Computed values

| compound | space group | system | method | result |
|---|---|---|---|---|
| Cd₆ZnSb₂Te₄ | C2/c, monoclinic | - | r²SCAN+rVV10 | ρ_calc 6.00 g cm⁻³; formation energy with respect to competing phases 25 meV/atom; cohesive energy per atom 2.27 eV atom⁻¹ |
| CsBa₇Ir₁₂O₃₈ | R3, rhombohedral | - | DFT (r2SCAN) | ρ_calc 7.87 g cm⁻³; formation energy with respect to competing phases 13 meV/atom; cohesive energy per atom 5.09 eV atom⁻¹; DOS at EF 0.21 per eV per atom |
| (010) Lu₆CoV₅O₂₄ surface | F222, orthorhombic | on: anion | r²SCAN+U | E_ads(H) on an anion -2.54 eV |
| PbSnSe₂ | Cm, monoclinic | - | hybrid DFT (HSE06) | calculated direct band gap 1.01 eV |